Computed values

crystal	space group	system	theory	remark	result
free-standing wurtzite (P6_3mc) AlN(11-20) slab with 16 cation layers	-	bare	one-shot HSE06 on r2SCAN+rVV10 orbitals and geometries	not checked against measurements	specific surface energy (mean of both faces) 2.45 J/m2; energy relative to bulk wurtzite (P63mc) 255.3 meV per cation
oxygen vacancy (V_O) close to the interface between amorphous HfO2 and amorphous InGaZnO4	-	2.0 Å into the amorphous InGaZnO4 from interface 2, at a site bonded to 2 Ga + 1 In + 1 Zn	HISS	one site in one model; shallow levels aren't counted; a nearby site is lower; a lower state of another sort isn't counted; a lower structure may be missing	equilibrium charge state over the entire bandgap of amorphous InGaZnO4 2 e
gaseous allyl⁺	-	singlet, cation of: allyl radical	ωB97X-D3(BJ)	-	vibrational zero-point energy 1.872 eV; ω_min (harmonic) 299 cm-1; ω_max (harmonic) 3268 cm-1
clean m-HfO2(-111)	-	C atom (bonded to 2 H, O and C) of intact adsorbed EtOH, coverage 0.76 per nm²	PBEsol ΔSCF on r2SCAN+rVV10 geometries	its lab check passed, but had no case like this	C 1s BE (vs. E_vac of the adsorbate-free surface, one-point calibration to experiment) 291.84 eV
one added water molecule (whole or as two hydroxyls) in amorphous InGaZnO4 (cooled at 270 K/ps)	-	at a site beside a void where it rests at charge 0 as two hydroxyls, with O bonded to Zn at 2.00 Å, Zn at 2.06 Å, Ga at 2.11 Å, and O bonded to Zn at 2.06 Å, In at 2.11 Å	DD-PBE0	a learned potential made the glass; not checked against measurements, and a related check on crystals missed; one site in one model	energy of two hydroxyls relative to the intact molecule -0.17 eV
platinum (111) substrate carrying an adsorbed layer of atomic phosphorus	-	1.29 nm² cell	RPBE//rev-vdW-DF2	the surface itself rearranges	ΔE_f per adsorbate at 9.3 nm^-2 vs. PH3(g) and H2(g), mean -0.87 eV; ΔE_f per adsorbate at 11.7 nm^-2 vs. PH3(g) and H2(g), mean -0.63 eV
gas-phase dissociative electron attachment e⁻ + SnCl3(OiPr) → SnCl2(OiPr)⁻ + Cl	-	-	ωB97M-V//ωB97X-D3(BJ)	not checked against measurements	reaction threshold energy from thermochemistry at 0 K -0.24 eV
H-terminated Si(100)-(2×1) (one H per dimer atom)	-	band of the umbrella of CH3 bonded to Si (3 modes per cell) at the reacting site after the step Si-H* + SiMe3Cl → Si-SiMe3* + HCl, 1.2 nm² cell	rev-vdW-DF2	not checked against measurements; the product may have lower forms	IR intensity per cell with the field normal to the surface 3.6 km/mol
freestanding (100)-oriented film of θ-phase Al2O3 (C2/m, 8 cation layers thick)	-	indexed on a 11.8 × 2.9 × 5.6 Å cell, bare	r2SCAN+rVV10	not checked against measurements	average metal–oxygen bond distance for surface O bonded to 3 cations 1.87 Å; mean net Bader charge of surface O coordinated to 3 metal atoms -1.66 e
atomic C on the Al-terminated θ-CuAl2(001) surface	-	1.4 C atoms/nm², most stable site	rev-vdW-DF2	-	maximal displacement magnitude among host atoms 0.48 Å; elastic energy of the host crystal 0.63 eV
hcp Ru (11-22)[1-100] symmetrical tilt grain boundary containing B	-	1.06 solute atoms per nm²	DFT (PBEsol)	the same calculation in r2SCAN missed its lab check	most negative segregation energy among the sites, from the most stable site in bulk Ru (negative = attractive) -1.62 eV
a single Pt adatom on bare β-Si3N4(0001)	-	unreacted with the surface	DFT (PBEsol)	the same calculation in r2SCAN+rVV10 missed its lab check; the program warned about an electronic state; the surface is metastable, as it has a lower form	energy required to remove the adatom from the surface to vacuum as a free atom 6.09 eV
amorphous indium-gallium oxide (1:5 In:Ga)	-	O atom (bonded to 3 Ga; to 1 In and 3 Ga without the defect; 3.47 Å from the defect) at interstitial H (charge +1; as a hydroxyl; nearest metals Ga at 2.3 Å, Ga at 2.4 Å, Ga at 2.5 Å, Ga at 2.8 Å and Ga at 3.4 Å)	r2SCAN meta-GGA	not checked against measurements; a learned potential made the glass; includes a lasting rearrangement of the glass; without the cell's charged background, about 0.2 eV higher per unit of positive charge; with the core hole its sign may differ	ΔE_B(O 1s, initial state) with respect to the pristine-film O average -0.49 eV; ΔE_B(O 1s, initial state) with respect to the same site in the defect-free cell -0.15 eV
second transition state in the aqueous cleavage of the Si-C bond of Si(OH)3-C(SiH3)3 (a cluster model of SiC or SiCO) by F⁻	-	3 further explicit waters, etchant at 1 mol/L, associative path; at this point: Si-C breaks and H transfer	ωB97M-V/SMD//B3LYP-D4	-	Wiberg bond index of the Si–C bond to the leaving group 0.14; intrinsic atomic orbital (IAO) charge on the Si center 1.95 e; IAO charge q(C) of the leaving atom -1.52 e
gas-phase ion-pair formation e⁻ + Ru(EtCp)Et → RuEt⁺ (rearranged) + EtCp⁻ + e⁻	-	-	B2GP-PLYP-D3(BJ)//ωB97X-D3(BJ)	not checked against measurements	reaction threshold energy from thermochemistry at 0 K 9.59 eV
amorphous SiO2 with 4.1×10¹⁴ OH/cm²	-	reaction O-H* + Ru(C6H6)(chd) → O-Ru(C6H6)(chd·H)* (Ru(C6H6)(chd) = (benzene)(1,3-cyclohexadiene)ruthenium) at a full inhibitor layer of (dimethylamino)trimethylsilane (bound by SiMe3(NMe2) + H* → SiC3H9* + C2H7N; 2.8 per nm²), less one molecule per cell,, 1.45 nm² cell	ωB97M-V//r2SCAN+rVV10	not checked against measurements; an unconfirmed saddle; one patch of a glass that a learned potential made; the slab has a lower form	ΔE‡ relative to the separated reactants 0.55 eV; ΔE‡ (from the adsorbed state) 1.37 eV; inhibitor-induced shift in transition-state energy (inhibited minus uninhibited surface, each at its best site) 0.87 eV
diamond (C)	-	substitutional As dopant neighboring H at an interstitial site, charge 0, atom: As with 1 H at 1.44 Å and 4 C at 1.79 to 1.84 Å, part of the defect	r2SCAN ΔSCF	such values missed their lab check	ΔE_B(As 3d) relative to As_C (q = +1) -2.63 eV; initial-state component of the As 3d XPS chemical shift, referenced to arsenic substituting for carbon in the +1 charge state -2.35 eV; final-state relaxation contribution to the As 3d BE shift (reference: As on the C sublattice at charge +1) -0.28 eV
β-SiC	-	substitutional Zn on the Si site, neutral, 2 unpaired electrons	r2SCAN + T-matrix	not checked against measurements; leaves out scattering by the defect's spin or reorientation; rough, as its spin state depends on the k-points	frequency of resonant phonon scattering 4.1 THz
In-Ga-Zn oxide (amorphous, 1:1:4 metal atomic ratio)	-	O vacancy (charge +1; the missing O was bonded to 2 Ga and 2 Zn; nearest metals Ga at 1.8 Å, Ga at 1.9 Å, Zn at 2.5 Å, Zn at 2.7 Å and Zn at 3.3 Å)	HSE06 on r2SCAN geometries	not checked against measurements; a learned potential made the glass; it may ionize in a larger cell; this form is never the stable one in HSE06	standard deviation of the complete electron paramagnetic resonance line shape from hyperfine coupling to indium, gallium and hydrogen nuclei 91.9 mT; rms EPR linewidth ΔB_rms (whole pattern, In, Ga and H hyperfine structure, top-contributing nucleus left out) 38.9 mT; spin participation ratio (as a fraction of a cell of about 160 atoms) 0.043
interstitial H in amorphous In2O3	-	charge +1, as a hydroxyl whose O is bonded to In at 2.19 Å, In at 2.32 Å, In at 2.43 Å, with the next O 1.9 Å from H	r2SCAN meta-GGA	a learned potential made the glass; this method's wavenumbers just missed their lab check	harmonic ν(O-H) 3513 cm-1; d(O–H) 0.976 Å; Bader charge on H 0.58 e
bcc W(110)/Ta-terminated NaCl-type TaN(111) (7 atomic layers)/bcc W(110) stack	-	listed from the bottom up, matched at 6:5:6 surface cells, strained by up to 1.3%, each crystal's close-packed rows turned from the last one's by 19° then 19°	RPBE	the same calculation in r2SCAN missed its lab check; an idealized interface	work of adhesion W_ad of the interface between TaN and the top W layer 4.85 J/m2
ordered Hf0.5Zr0.5O2	P-1, #2	substitutional Na on the Zr site, an ordered alloy, in the growth that favours it most, with chemical potentials relative to the elements of -2.29 eV for Na and -9.04 eV for Zr	r2SCAN with HSE06 band edges + a polaron self-interaction correction	not checked against measurements	formation energy at the VBM for charge state -2 7.45 eV
polar orthorhombic Hf0.5Zr0.5O2 (space group Pca2₁)	-	(011) film at +2% biaxial strain, one quasi-random Hf16Zr16O64 cell, single domain, axis 1 the long one and 3 along the polarization as counted from fluorite	r2SCAN+rVV10	not checked against measurements	elastic stiffness C11 289 GPa; elastic stiffness C22 368 GPa; elastic stiffness C33 368 GPa; elastic stiffness C23 112 GPa; elastic stiffness C13 72 GPa; elastic stiffness C12 103 GPa
amorphous gallium-zinc oxide (5:1 Ga:Zn)	-	O atom (bonded to 3 Ga; 3.16 Å from the defect) at an O vacancy (charge 0; the missing O was bonded to 2 Ga and 2 Zn; nearest metals Ga at 1.5 Å, Ga at 1.7 Å, Zn at 2.5 Å, Zn at 2.6 Å and Ga at 3.3 Å)	LAK on r2SCAN geometries	such values missed their lab check; a learned potential made the glass	nuclear quadrupole coupling constant C_Q of ¹⁷O 5.02 MHz